First-principles data

According to CCSD(T)//ωB97X-D3(BJ), gaseous iBu (name: isobutyl radical) (remark: not checked against measurements) has an ionization energy without geometry relaxation of 8.30 eV, a first adiabatic ionization energy (cation relaxes to a rearranged structure) of 6.59 eV and a vertical electron detachment energy of the anion of 0.48 eV. At the CCSD(T)//ωB97X-D3(BJ) level, gaseous InH2(tBu) (name: (tert-butyl)dihydridoindium) (remark: not checked against measurements) shows an ionization energy without geometry relaxation of 8.61 eV, an adiabatic ionization energy of 7.66 eV, a VEA of 0.22 eV, an adiabatic electron affinity EA_ad of 0.62 eV and a vertical electron detachment energy of the anion of 1.25 eV. According to r²SCAN-D4//ωB97X-D3(BJ), gaseous AlH(iPr) (name: hydrido(isopropyl)aluminium) (remark: not checked against measurements) has an ionization energy without geometry relaxation of 7.20 eV, a VEA of 0.54 eV, an adiabatic electron affinity EA_ad of 0.90 eV and a vertical electron detachment energy of the anion of 1.12 eV. According to ωB97M-V//ωB97X-D3(BJ), gaseous Ru(O2CH) (name: (formato)ruthenium) (remark: not checked against measurements) has an ionization energy without geometry relaxation of 8.30 eV, an adiabatic ionization energy of 7.81 eV and an adiabatic electron affinity EA_ad of 0.95 eV. According to B2GP-PLYP-D3(BJ)//ωB97X-D3(BJ), gaseous Li(allyl) (name: (allyl)lithium) (remark: not checked against measurements) has an ionization energy without geometry relaxation of 6.86 eV and an adiabatic ionization energy of 6.46 eV. According to r²SCAN-D4//ωB97X-D3(BJ), gaseous Se(NMe2) (name: (dimethylamido)selenium) (remark: not checked against measurements) has an ionization energy without geometry relaxation of 7.76 eV, an adiabatic ionization energy of 7.77 eV, a VEA of 0.74 eV, an adiabatic electron affinity EA_ad of 1.33 eV and a vertical electron detachment energy of the anion of 1.64 eV. At the PBE0-D3(BJ)//ωB97X-D3(BJ) level, gaseous GeH2(OH2) (name: aquadihydridogermanium) (remark: not checked against measurements) shows an ionization energy without geometry relaxation of 8.38 eV, an adiabatic ionization energy of 7.65 eV, an AEA (anion consists of loosely bound fragments) of 1.09 eV and a VDE (fragmented anion, loosely held together) of 1.59 eV. According to PBE0-D3(BJ)//ωB97X-D3(BJ), gaseous Mo(NtBu)Cl (name: (tert-butylimido)chloromolybdenum) (remark: not checked against measurements) has an ionization energy without geometry relaxation of 7.83 eV, an adiabatic ionization energy of 7.31 eV, a VEA of 0.93 eV, an adiabatic electron affinity EA_ad of 1.01 eV and a vertical electron detachment energy of the anion of 1.03 eV. At the PBE0-D3(BJ)//ωB97X-D3(BJ) level, gaseous SiMe2(OMe)2 (name: dimethoxydimethylsilane) (remark: not checked against measurements) shows an ionization energy without geometry relaxation of 9.65 eV and an adiabatic ionization energy of 9.08 eV. According to B2GP-PLYP-D3(BJ)//ωB97X-D3(BJ), gaseous Hf(EtCp) (name: (ethylcyclopentadienyl)hafnium) (remark: not checked against measurements; spin-contaminated) has an ionization energy without geometry relaxation of 5.82 eV and a VEA of 0.15 eV. At the B2GP-PLYP-D3(BJ)//ωB97X-D3(BJ) level, gaseous OsO4 (name: osmium tetroxide) (remark: spin-contaminated) shows an ionization energy without geometry relaxation of 13.32 eV. At the ωB97M-V//ωB97X-D3(BJ) level, gaseous C5F10O (name: perfluoro(3-methyl-2-butanone)) shows an ionization energy without geometry relaxation of 11.72 eV, an adiabatic ionization energy of 11.16 eV and an adiabatic electron affinity EA_ad of 1.53 eV. According to ωB97M-V//ωB97X-D3(BJ), gaseous InCl3(NCMe) (name: (acetonitrile)trichloroindium) (remark: not checked against measurements) has an ionization energy without geometry relaxation of 10.85 eV, an adiabatic ionization energy of 9.83 eV, an AEA (anion consists of loosely bound fragments) of 1.99 eV and a VDE (fragmented anion, loosely held together) of 3.98 eV. At the r²SCAN-D4//ωB97X-D3(BJ) level, gaseous ReF6 (name: rhenium hexafluoride) (remark: not checked against measurements) shows an ionization energy without geometry relaxation of 10.70 eV, an adiabatic ionization energy of 10.57 eV, a VEA of 3.42 eV, an adiabatic electron affinity EA_ad of 3.84 eV and a vertical electron detachment energy of the anion of 4.24 eV. According to B2GP-PLYP-D3(BJ)//ωB97X-D3(BJ), gaseous NbF3Cl2 (name: dichlorotrifluoroniobium) (remark: not checked against measurements) has an ionization energy without geometry relaxation of 12.56 eV, an adiabatic ionization energy of 10.92 eV, a VEA of 1.82 eV, an adiabatic electron affinity EA_ad of 2.69 eV and a vertical electron detachment energy of the anion of 3.19 eV. At the B2GP-PLYP-D3(BJ)//ωB97X-D3(BJ) level, gaseous AlMe(AsH3) (name: (arsine)(methyl)aluminium) (remark: not checked against measurements) shows an ionization energy without geometry relaxation of 7.11 eV and an adiabatic ionization energy of 6.65 eV. According to PBE0-D3(BJ)//ωB97X-D3(BJ), gaseous Co(CO)2(NO)(CNMe) (name: dicarbonyl(methyl isocyanide)(nitrosyl)cobalt) has an ionization energy without geometry relaxation of 7.46 eV. At the r²SCAN-D4//ωB97X-D3(BJ) level, gaseous AuCl(N2) (name: chloro(dinitrogen)gold) (remark: not checked against measurements) shows an ionization energy without geometry relaxation of 10.12 eV, an adiabatic ionization energy of 10.14 eV, a VEA of 0.33 eV, an AEA (anion consists of loosely bound fragments) of 0.87 eV and a VDE (fragmented anion, loosely held together) of 2.59 eV. According to r²SCAN-D4//ωB97X-D3(BJ), gaseous Ru(CO)3(NCMe) (name: (acetonitrile)tricarbonylruthenium) (remark: not checked against measurements) has an ionization energy without geometry relaxation of 7.48 eV, an adiabatic ionization energy of 6.76 eV, a VEA of 0.61 eV, an adiabatic electron affinity EA_ad of 0.99 eV and a vertical electron detachment energy of the anion of 1.47 eV. At the PBE0-D3(BJ)//ωB97X-D3(BJ) level, gaseous BeI (name: beryllium monoiodide) (remark: not checked against measurements) shows an ionization energy without geometry relaxation of 8.43 eV, an adiabatic ionization energy of 8.35 eV, a VEA of 1.05 eV, an adiabatic electron affinity EA_ad of 1.28 eV and a vertical electron detachment energy of the anion of 1.56 eV. According to ωB97M-V//ωB97X-D3(BJ), gaseous Ga(NH2)3 (name: triamidogallium) has an ionization energy without geometry relaxation of 9.26 eV. At the r²SCAN-D4//ωB97X-D3(BJ) level, gaseous HfI(NMe2)3 (name: tris(dimethylamido)iodohafnium) (remark: not checked against measurements) shows an ionization energy without geometry relaxation of 7.41 eV and an adiabatic ionization energy of 7.19 eV. According to ωB97M-V//ωB97X-D3(BJ), gaseous Nb(O)Me (name: methyloxoniobium) (remark: not checked against measurements) has an ionization energy without geometry relaxation of 7.31 eV and an adiabatic ionization energy of 7.23 eV. At the ωB97M-V//ωB97X-D3(BJ) level, gaseous Cu(OH) (name: hydroxocopper) (remark: not checked against measurements) shows an ionization energy without geometry relaxation of 9.27 eV, an adiabatic ionization energy of 9.21 eV, a VEA of 0.85 eV, an adiabatic electron affinity EA_ad of 0.89 eV and a vertical electron detachment energy of the anion of 0.97 eV.